Simulation summary

gas-phase dissociation ZrCl2(NEt2) → ZrCl2 + NEt2 / B2GP-PLYP-D3(BJ)//ωB97X-D3(BJ) (remark: not checked against measurements) / bond dissociation energy (BDE) at 0 K: 4.24 eV